{"compound": "amorphous InGaO_x (In/Ga = 1/5)", "system": "Ga atom (with a share of the trapped electrons; neighbours O at 1.85, 1.86 and 1.92 Å; nearest metal Ga at 2.44 Å; 4.18 Å from the defect) at interstitial H (charge -1; as a hydroxyl; nearest metals Ga at 2.6 Å, Ga at 2.6 Å, Ga at 2.7 Å, Ga at 2.8 Å and Ga at 3.0 Å)", "method": "LAK on r2SCAN geometries", "remark": "such values missed their lab check; a learned potential made the glass; metals trap two of the electrons, and in HSE06 such forms are almost never as stable as charge +1; includes a lasting rearrangement of the glass", "quadrupole coupling C_Q of ⁷¹Ga [MHz]": -21.0, "field-gradient asymmetry η": 0.39}
{"compound": "a-InGaZnO (In:Ga:Zn = 1:4:1)", "system": "Ga atom (bonded to 4 O; 2.75 Å from the defect) at an O vacancy holding one H (charge +1; as H on metal; the missing O was bonded to 1 In, 1 Ga and 1 Zn; nearest metals Ga at 2.1 Å, Zn at 2.1 Å, In at 2.7 Å, Ga at 2.7 Å and Zn at 3.1 Å)", "method": "LAK on r2SCAN geometries", "remark": "such values missed their lab check; a learned potential made the glass; the sign means little, as η is near 1", "quadrupole coupling C_Q of ⁷¹Ga [MHz]": 10.2}